Simulation summary

formula	space group	case	functional	result	experiment
WO3	P-421c	no spin	DFT-r2SCAN	density ρ 7.20 g/cm³; E$_{coh}$ 6.43 eV atom⁻¹	WO3 (P21/c): density 7.3 g/cm³, cohesive energy 2439.8 kJ/mol (atomisation enthalpy at 298 K)
AlWO4	P-1	-	r2SCAN+U	density ρ 7.74 g/cm³	AlWO4 (C2/m): density 7.69 g/cm³ (single crystal)
scandium bismuth antimonide (Sc$_3$BiSb$_2$)	Immm	-	DFT-r2SCAN	formation energy per atom -1.03 eV atom⁻¹	-
CaGe	Cmcm	-	DFT-PBEsol	density ρ 3.90 g/cm³; energy relative to the most stable decomposition products -50 meV/atom; density of states at the Fermi energy 0.45 per eV per atom	-
NaBaAsSe3	P-3	-	r2SCAN+D3	incompressibility 28 GPa	-
SO$_2$	Aea2	-	the Bethe-Salpeter equation for an X-ray absorption spectrum (on r2SCAN's bands)	S K-edge XANES first-peak cross section (BSE) 0.56 Mb	-
Sn7SiO4	P-4	-	DFT-r2SCAN	magnetic moment 0.00 μ_B/atom	-
CaHf$_4$TiCo$_4$PtSb$_6$	P3m1	-	DFT-r2SCAN	formation energy per atom -0.78 eV atom⁻¹	-
In$_2$GaAlSiTe$_4$	P1	-	r2SCAN+rVV10	κ$_L$ along a at room temperature (BTE, r2SCAN) 4.20 W m⁻¹ K⁻¹; r2SCAN lattice thermal conductivity κ$_L$ in the b direction at room temperature from the phonon Boltzmann equation 3.81 W m⁻¹ K⁻¹; c-axis lattice thermal conductivity at room temperature from the Boltzmann transport equation with r2SCAN 3.96 W m⁻¹ K⁻¹; phonon MFP at 50% of cumulative κ$_L$ at room temperature from the Boltzmann transport equation with r2SCAN 104.3 nm; directionally averaged lattice thermal conductivity κ$_l$ at room temperature for a monoisotopic composition (Peierls–Boltzmann equation, r2SCAN) 4.13 W m⁻¹ K⁻¹; four-phonon scattering rate of heat-carrying phonons normalized to their total rate at room temperature (Boltzmann equation, r2SCAN functional) 8.0 %	-
Pd$_2$AuBe$_3$ intermetallic	P$\bar{3}$m1	-	DFT-r2SCAN	incompressibility 176 GPa	-
HfTi2O	Cmmm	(130) surface	DFT-r2SCAN	work function Φ 4.38 eV	-
zinc-blende CdTe	F-43m	-	DFT-r2SCAN	r2SCAN electronic dielectric constant 7.49	electronic permittivity 7.1 (zincblende, 300 K)
Cd2GeS4	Pnma	temperature: 300	Boltzmann equation in PET-MAD, on a structure that the potential relaxed and DFT didn't	off-diagonal share of the lattice thermal conductivity at room temperature in an MLIP-based BTE calculation 19.60 %; proportion of heat-carrying phonon scattering due to 4-phonon interactions at room temperature (Peierls-Boltzmann equation, machine-learning force field) 10.5 %; phonon mean free path at which the normalized cumulative κ$_L$ reaches 0.5 (BTE with an MLFF, T = 300 K) 22.0 nm; phonon thermal conductivity along a at room temperature from the BTE with MLIP force constants 0.79 W m⁻¹ K⁻¹; b-axis lattice thermal conductivity at room temperature (machine-learned interatomic potential, phonon BTE) 1.09 W m⁻¹ K⁻¹; MLIP-based BTE lattice thermal conductivity along c at room temperature 1.51 W m⁻¹ K⁻¹	-
La$_3$Bi$_2$ThHO$_3$	Pmm2	temperature: 300	DFT-r2SCAN	maximum directional lattice thermal conductivity at room temperature from the Boltzmann transport equation with r2SCAN 6.10 W m⁻¹ K⁻¹; directionally averaged lattice thermal conductivity κ$_l$ at room temperature for a monoisotopic composition (Peierls–Boltzmann equation, r2SCAN) 4.75 W m⁻¹ K⁻¹; four-phonon scattering rate of heat-carrying phonons normalized to their total rate at room temperature (Boltzmann equation, r2SCAN functional) 8.0 %; phonon MFP at 50% of cumulative κ$_L$ at room temperature from the Boltzmann transport equation with r2SCAN 25.5 nm; κ$_L$ along a at room temperature (BTE, r2SCAN) 6.10 W m⁻¹ K⁻¹; r2SCAN lattice thermal conductivity κ$_L$ in the b direction at room temperature from the phonon Boltzmann equation 5.95 W m⁻¹ K⁻¹	-
MoPo$_2$	P6$_3$/mmc	-	r2SCAN+D4	cell volume per atom 28.2 Å3/atom	-
KAl11O17	P63/mmc	-	DFT-HSE06	calculated minimum direct band gap 6.73 eV	-